With PBEsol ΔSCF on HSE06 geometries, we obtain for an In atom (bonded to 3 O at 2.11 to 2.25 Å and 1 Ga at 2.64 Å; 3.3 Å from the defect's centre; 6.2 Å into the amorphous InGaZnO4 from the other interface) at an O vacancy with added 2 H (charge +2; 5.1 Å into the amorphous InGaZnO4 from the interface) in a stack of amorphous HfO2 film on amorphous InGaZnO4 (remark: atoms' shifts narrowly missed their lab check; one small model of the interface; includes a wider rearrangement of the stack; the passivant doesn't stay bonded at the defect) an In 3d CLS vs. mean BE inside defect-free a-InGaZnO4 of 0.48 eV, an initial-state (IS) core-level shift ΔE_IS of In 3d, with the mean binding energy inside the defect-free amorphous InGaZnO4 taken as zero of 0.79 eV and a final-state contribution to the In 3d core-level shift relative to the mean line inside defect-free amorphous InGaZnO4 of -0.31 eV.

With HSE06 ΔSCF on r2SCAN geometries, we obtain for an In atom (with a share of the trapped electrons; neighbours O at 2.10, 2.20, 2.33 and 2.42 Å; nearest metal In at 2.78 Å; 1.88 Å from the defect) at an O vacancy (charge 0; the missing O was bonded to 3 In and 1 Ga; nearest metals In at 1.9 Å, In at 2.1 Å, In at 2.3 Å, Ga at 2.9 Å and Zn at 3.3 Å) in In-Ga-Zn oxide (amorphous, 3:1:2 metal atomic ratio) (remark: not checked against measurements; a learned potential made the glass) a ΔBE(In 3d) relative to the In mean in the defect-free film of -0.30 eV.